DFT results

crystal & case & functional & remark & result \\
\hline
polar orthorhombic (Pca21) ZrO2 with La on 6.25% of the cation sites, Si on 3.12% of the cation sites and compensating vacancies on 1.56% of the O sites & stress-free, one quasi-random Zr29La2SiO63 cell & r²SCAN+rVV10 & - & V/N$_{cation}$ 34.59 Å³; ⟨δ$_{polar}$⟩ of the anions from fluorite sites 0.223 Å \\
tetragonal (P42/nmc) ZrO2 with Be on 9.38% of the cation sites and compensating vacancies on 4.69% of the O sites & stress-free, one quasi-random Zr29Be3O61 cell & r²SCAN+rVV10 & the tetragonal cell is distorted, and is tetragonal only on average & V/N$_{cation}$ 33.34 Å³ \\
antipolar orthorhombic (Pbca) Hf0.5Zr0.5O2 with Gd on 6.25% of the cation sites and compensating vacancies on 1.56% of the O sites & clamped to the polar phase's (001) plane at 0% biaxial strain, in its own lowest orientation, one quasi-random Hf15Zr15Gd2O63 cell & r²SCAN+rVV10 & - & V/N$_{cation}$ 33.87 Å³; σ$_∥$ (mean in-plane stress, tensile positive) 1.6 GPa \\
Sc-doped wurtzite GaN with Sc on 25% of cation sites & (0001) film, ε$_{xx}$ = ε$_{yy}$ = -3%, single SQS cell (Ga$_{36}$Sc$_{12}$N$_{48}$) & r²SCAN+rVV10 & - & V/N$_{cation}$ 23.16 Å³; unit-cell c/a ratio 1.681; internal parameter u averaged over the cell 0.3721; σ$_∥$ (mean in-plane stress, tensile positive) -11.1 GPa \\
wurtzite GaN with Ca on 4.17% of the cation sites and Nb on 2.08% of the cation sites & stress-free, one quasi-random Ga45Ca2NbN48 cell, lowest unconstrained path found for polarization reversal in 48 formula units & r²SCAN+rVV10 & - & volume per cation site at the transition state 23.75 Å³; ratio of lattice constants c/a at the transition state 1.641; theoretical energy gap (at the transition state) 1.99 eV \\
wurtzite-type ZnO & (0001) layer biaxially strained by +3% & r²SCAN+rVV10 & - & V/N$_{cation}$ 23.99 Å³; unit-cell c/a ratio 1.511; internal parameter u averaged over the cell 0.3970; σ$_∥$ (mean in-plane stress, tensile positive) 6.1 GPa \\
indium-doped AlN, rocksalt phase, doping level 50% of cation sites & zero stress, one Al$_{24}$In$_{24}$N$_{48}$ special quasirandom structure (SQS) & r²SCAN+rVV10 & - & V/N$_{cation}$ 21.26 Å³ \\
wurtzite-type AlN with magnesium substituted on 8.33% and titanium on 8.33% of the cation sites & (0001) film, ε$_{xx}$ = ε$_{yy}$ = -2%, single SQS cell (Al$_{40}$Mg$_4$Ti$_4$N$_{48}$) & r²SCAN+rVV10 & - & V/N$_{cation}$ 20.79 Å³; unit-cell c/a ratio 1.637; internal parameter u averaged over the cell 0.3783; σ$_∥$ (mean in-plane stress, tensile positive) -9.2 GPa \\
wurtzite GaN with B on 16.7% of the cation sites & (0001) film at +1% biaxial strain, one quasi-random Ga40B8N48 cell & r²SCAN+rVV10 & - & V/N$_{cation}$ 20.80 Å³; unit-cell c/a ratio 1.611; internal parameter u averaged over the cell 0.3789; σ$_∥$ (mean in-plane stress, tensile positive) 4.3 GPa \\
w-GaN with Be at 18.8% of the metal sites and charge-balancing vacancies at 6.25% of the N sites & unstressed, one Ga$_{39}$Be$_9$N$_{45}$ SQS, +P to −P along the lowest unconstrained path located, 48 f.u. switched & r²SCAN+rVV10 & - & volume per cation site at the transition state 22.23 Å³; ratio of lattice constants c/a at the transition state 1.645; theoretical energy gap (at the transition state) 1.54 eV \\
Al,Ta-codoped polar orthorhombic Hf$_{0.5}$Zr$_{0.5}$O$_2$ (Pca2₁) with 12.5% Al and 12.5% Ta on the cation sites & zero stress, single Hf$_{12}$Zr$_{12}$Al$_4$Ta$_4$O$_{64}$ SQS cell, homogeneous polarization switching with polar and spacer layers interchanged & r²SCAN+rVV10 & - & volume per cation site at the transition state 34.15 Å³; theoretical energy gap (at the transition state) 4.33 eV \\
polar orthorhombic (Pca21) Hf0.5Zr0.5O2 with Ga on 6.25% of the cation sites and compensating vacancies on 1.56% of the O sites & (111) film at 0% biaxial strain, one quasi-random Hf15Zr15Ga2O63 cell, uniform polarization reversal with the polar and spacer layers swapping roles & r²SCAN+rVV10 & - & volume per cation site at the transition state 33.54 Å³; theoretical energy gap (at the transition state) 4.16 eV \\
Y-doped layered hexagonal GaN (25% of cation sites, layers held flat) & zero stress, one Ga$_{36}$Y$_{12}$N$_{48}$ special quasirandom structure (SQS) & r²SCAN+rVV10 & - & V/N$_{cation}$ 24.96 Å³; unit-cell c/a ratio 1.370 \\
wurtzite-type GaN with magnesium substituted on 16.7% and hafnium on 16.7% of the cation sites & zero pressure, single Ga$_{32}$Mg$_8$Hf$_8$N$_{48}$ SQS realization, uniform (no nucleation or domain walls) switching through the layered hexagonal structure & r²SCAN+rVV10 & - & volume per cation site at the transition state 23.25 Å³; ratio of lattice constants c/a at the transition state 1.333; theoretical energy gap (at the transition state) 1.83 eV \\
wurtzite Al0.75Sc0.25N with Y on 16.7% of the cation sites & (0001) film at +2% biaxial strain, one quasi-random Al28Sc12Y8N48 cell, lowest unconstrained path found for polarization reversal in 48 formula units & r²SCAN+rVV10 & - & volume per cation site at the transition state 24.89 Å³; ratio of lattice constants c/a at the transition state 1.439; theoretical energy gap (at the transition state) 2.80 eV \\
hafnium-doped wurtzite Al$_{0.75}$Sc$_{0.25}$N (6.25% of the cation sites) with 2.08% compensating cation vacancies & (0001) film, ε$_{xx}$ = ε$_{yy}$ = -3%, single SQS cell (Al$_{32}$Sc$_{12}$Hf$_3$N$_{48}$) & r²SCAN+rVV10 & - & V/N$_{cation}$ 22.23 Å³; unit-cell c/a ratio 1.603; internal parameter u averaged over the cell 0.3890; σ$_∥$ (mean in-plane stress, tensile positive) -10.3 GPa \\
Al-doped polar orthorhombic Hf$_{0.5}$Zr$_{0.5}$O$_2$ (Pca2₁) with Al on 6.25% of cation sites and charge-compensating vacancies on 1.56% of O sites & (001) thin film, in-plane biaxial strain -2%, one Hf$_{15}$Zr$_{15}$Al$_2$O$_{63}$ quasirandom supercell, homogeneous ferroelectric switching with the path passing through the tetragonal polymorph & r²SCAN+rVV10 & - & volume per cation site at the transition state 32.36 Å³; theoretical energy gap (at the transition state) 4.10 eV \\
La-doped polar orthorhombic Hf$_{0.5}$Zr$_{0.5}$O$_2$ (Pca2₁) with La on 6.25% of cation sites and charge-compensating vacancies on 1.56% of O sites & (111) layer under equibiaxial strain of -1%, one Hf$_{15}$Zr$_{15}$La$_2$O$_{63}$ special quasi-random cell, domain-wall-free switching through Pbcm with oxygen displaced across the cation layers & r²SCAN+rVV10 & - & volume per cation site at the transition state 33.29 Å³; theoretical energy gap (at the transition state) 3.99 eV \\
Mg-doped wurtzite ZnO with Mg on 66.7% of cation sites & (0001) film, in-plane biaxial strain 0%, a single quasi-random Mg$_{32}$Zn$_{16}$O$_{48}$ configuration, best (lowest) unconstrained path found for reversing P in 48 f.u. & r²SCAN+rVV10 & - & volume per cation site at the transition state 23.69 Å³; ratio of lattice constants c/a at the transition state 1.583; theoretical energy gap (at the transition state) 2.90 eV \\
La,Ti-codoped polar orthorhombic (Pca2_1) Hf$_{0.5}$Zr$_{0.5}$O$_2$ with La on 6.25% and Ti on 3.12% of the cation sites and compensating vacancies on 1.56% of the O sites & zero stress, single Zr$_{15}$Hf$_{14}$La$_2$TiO$_{63}$ SQS cell, homogeneous polarization switching with polar and spacer layers interchanged & r²SCAN+rVV10 & - & volume per cation site at the transition state 34.08 Å³; theoretical energy gap (at the transition state) 3.58 eV \\
layered hexagonal Al$_{0.75}$Sc$_{0.25}$N (layers constrained to be planar) doped with 6.25% Mg on the cation sublattice and charge-compensated by 2.08% vacancies on the N sublattice & zero stress, one Al$_{33}$Sc$_{12}$Mg$_3$N$_{47}$ special quasirandom structure (SQS) & r²SCAN+rVV10 & - & V/N$_{cation}$ 21.49 Å³; unit-cell c/a ratio 1.246 \\
orthorhombic Pca2₁ Hf$_{0.5}$Zr$_{0.5}$O$_2$ & (001) layer under equibiaxial strain of 0%, one Hf$_{16}$Zr$_{16}$O$_{64}$ special quasi-random cell, domain-wall-free switching through Pbcm with oxygen displaced across the cation layers & r²SCAN+rVV10 & - & volume per cation site at the transition state 32.65 Å³; theoretical energy gap (at the transition state) 4.70 eV \\
wurtzite-structure Al$_{0.75}$Sc$_{0.25}$N with 6.25% anion-site occupancy by oxygen and 2.08% charge-compensating metal-site vacancies & zero pressure, single Al$_{35}$Sc$_{12}$N$_{45}$O$_3$ SQS realization, uniform (no nucleation or domain walls) switching through the layered hexagonal structure & r²SCAN+rVV10 & - & volume per cation site at the transition state 21.34 Å³; ratio of lattice constants c/a at the transition state 1.287; theoretical energy gap (at the transition state) 2.54 eV \\
wurtzite-type GaN with calcium substituted on 12.5% and titanium on 12.5% of the cation sites & unstressed, one Ga$_{36}$Ca$_6$Ti$_6$N$_{48}$ SQS, +P to −P along the lowest unconstrained path located, 48 f.u. switched & r²SCAN+rVV10 & - & volume per cation site at the transition state 24.58 Å³; ratio of lattice constants c/a at the transition state 1.598; theoretical energy gap (at the transition state) 1.84 eV \\
Al,Nb-codoped polar orthorhombic HfO$_2$ (Pca2₁) with 3.12% Al and 3.12% Nb on the cation sites & zero external stress, single Hf$_{30}$AlNbO$_{64}$ SQS cell, concerted ferroelectric switching by O migration across the cation layers via Pbcm & r²SCAN+rVV10 & - & volume per cation site at the transition state 32.06 Å³; theoretical energy gap (at the transition state) 3.66 eV \\
Ti-doped polar orthorhombic ZrO$_2$ (Pca2₁) with Ti on 25% of cation sites & unstressed, one Zr$_{24}$Ti$_8$O$_{64}$ SQS, +P to −P along the lowest unconstrained path located, 32 f.u. switched & r²SCAN+rVV10 & - & volume per cation site at the transition state 34.87 Å³; theoretical energy gap (at the transition state) 3.64 eV \\
Ca-doped polar orthorhombic Hf$_{0.5}$Zr$_{0.5}$O$_2$ (Pca2₁) with Ca on 3.12% of cation sites and charge-compensating vacancies on 1.56% of O sites & (001) film, in-plane biaxial strain -3%, a single quasi-random Zr$_{16}$Hf$_{15}$CaO$_{63}$ configuration, best (lowest) unconstrained path found for reversing P in 32 f.u. & r²SCAN+rVV10 & - & volume per cation site at the transition state 32.56 Å³; theoretical energy gap (at the transition state) 4.17 eV \\
La,Ta-codoped polar orthorhombic ZrO$_2$ (Pca2₁) with 3.12% La and 3.12% Ta on the cation sites & zero pressure, single Zr$_{30}$LaTaO$_{64}$ SQS realization, uniform (no nucleation or domain walls) switching through the tetragonal phase & r²SCAN+rVV10 & - & volume per cation site at the transition state 34.29 Å³; theoretical energy gap (at the transition state) 4.33 eV \\
polar orthorhombic (Pca21) Hf0.5Zr0.5O2 with Si on 6.25% of the cation sites & (001) film at -2% biaxial strain, one quasi-random Hf15Zr15Si2O64 cell, lowest unconstrained path found for polarization reversal in 32 formula units & r²SCAN+rVV10 & - & volume per cation site at the transition state 32.56 Å³; theoretical energy gap (at the transition state) 4.49 eV \\
Lu-doped polar orthorhombic Hf$_{0.5}$Zr$_{0.5}$O$_2$ (Pca2₁) with Lu on 6.25% of cation sites and charge-compensating vacancies on 1.56% of O sites & zero stress, one Hf$_{15}$Zr$_{15}$Lu$_2$O$_{63}$ special quasirandom structure (SQS) & r²SCAN+rVV10 & - & V/N$_{cation}$ 33.74 Å³; ⟨δ$_{polar}$⟩ of the anions from fluorite sites 0.272 Å \\
layered hexagonal (held flat) GaN with Zn on 4.17% of the cation sites and Zr on 4.17% of the cation sites & stress-free, one quasi-random Ga44Zn2Zr2N48 cell & r²SCAN+rVV10 & - & V/N$_{cation}$ 22.53 Å³; unit-cell c/a ratio 1.417 \\
Y,Ti-codoped polar orthorhombic (Pca2_1) ZrO$_2$ with Y on 12.5% and Ti on 6.25% of the cation sites and compensating vacancies on 3.12% of the O sites & unstressed, one Zr$_{26}$Y$_4$Ti$_2$O$_{62}$ SQS, +P to −P along the lowest unconstrained path located, 32 f.u. switched & r²SCAN+rVV10 & the polar phase is strongly distorted & volume per cation site at the transition state 34.32 Å³; theoretical energy gap (at the transition state) 3.38 eV \\